With DFT-LDA, we obtain for monoclinic Br2CdCl2Zn [Cm] a CBM effective mass of 0.27 m₀. Calculations on a sheet of BiSbSTe2 [R3m] (2 layers) with PBE+D3(BJ) yield a CBM effective mass of 0.09 m₀. With RPBE, we obtain for InGaAl2O6 [R3] a CBM effective mass of 0.27 m₀. With PBE+D3(BJ), we obtain for monoclinic CdK2O3Zn [P21] a CBM effective mass of 0.23 m₀. With GGA-PBEsol, we obtain for rhombohedral CdGa4MgO8 [R3m] a CBM effective mass of 0.22 m₀. With DFT-LDA, we obtain for rhombohedral BiGeSbTe4 [R3m] (remark: doubtful: the gap is so narrow that the bands may be inverted) a CBM effective mass of 0.05 m₀. Calculations on CaAl2Ga2O7 [P-1] with GGA-PBE yield a CBM effective mass of 0.40 m₀. Calculations on monoclinic Ge2O6Sn [C2] with GGA-PBE yield a CBM effective mass of 0.41 m₀. Calculations on monoclinic Al7As2InP3Sb3 [Pm] with GGA-PBEsol yield a CBM effective mass of 0.29 m₀. Calculations on a two-dimensional structure of tetragonal CdMoO6Te [P-421m] (1 ML) with rev-vdW-DF2 yield a CBM effective mass of 1.09 m₀. With SCAN, we obtain for orthorhombic AlGa2InP4 [Amm2] a CBM effective mass of 0.20 m₀. With r²SCAN, we obtain for rhombohedral As3In5P2 [R3m] a CBM effective mass of 0.03 m₀. With r2SCAN+D3(BJ), we obtain for a two-dimensional structure of monoclinic Bi3SbSe3Te3 [Cm] (1 ML) a CBM effective mass of 0.12 m₀. Calculations on MoSeTe [P63mc] with GGA-PBE yield a CBM effective mass of 0.53 m₀. Calculations on tetragonal AlF6Ga [P4/mmm] with GGA-PBEsol yield a CBM effective mass of 0.52 m₀. Calculations on a two-dimensional structure of 3R-MoS2 [R3m] (3-layer slab) with LDA (VWN) yield a CBM effective mass of 0.74 m₀. With DFT-LDA, we obtain for orthorhombic AgBiCl2Te [Cmcm] a CBM effective mass of 0.26 m₀. Calculations on Zn6SeS2Te3 [P31m] with GGA-PBE yield a CBM effective mass of 0.10 m₀. With DFT-LDA, we obtain for orthorhombic K2O3Pb [Cmcm] a CBM effective mass of 0.43 m₀. Calculations on a two-dimensional structure of Pb8S3Se5 with GGA-PBEsol yield a CBM effective mass of 0.13 m₀. Calculations on rhombohedral N8Sn3Zr3 [R-3m] with SCAN yield a CBM effective mass of 0.17 m₀. With DFT-LDA, we obtain for a two-dimensional structure of 3R-S2W (2-layer slab) a CBM effective mass of 0.30 m₀. Calculations on ilmenite-type KO3Sb with GGA-PBEsol yield a CBM effective mass of 0.44 m₀. With PBE+D3(BJ), we obtain for monoclinic Br8CdLi3Na3 [C2/m] a CBM effective mass of 0.39 m₀. Calculations on a sheet of PAsO4 [Pnma] (2 layers) with r2SCAN+D3(BJ) (remark: doubtful) yield a CBM effective mass of 1.09 m₀. With r2SCAN+D3(BJ), we obtain for a two-dimensional structure of 2H-SSeW (1 ML) a CBM effective mass of 0.33 m₀. Calculations on HfZrBr4Cl4 [P2] with PBE+D3(BJ) (remark: doubtful) yield a CBM effective mass of 4.34 m₀. With GGA-PBEsol, we obtain for Cs2AgAuI3Cl3 [Fmm2] a CBM effective mass of 0.52 m₀. With LAK, we obtain for trigonal SeTeZn2 [P3m1] a CBM effective mass of 0.17 m₀. Calculations on AgAuRe2O8 [I-4] with LAK yield a CBM effective mass of 0.99 m₀. Calculations on a sheet of W2Se3S [Cm] (1 layer) with r²SCAN yield a CBM effective mass of 0.35 m₀. With WC, we obtain for Na8SeS3 [Pm-3m] a CBM effective mass of 0.27 m₀.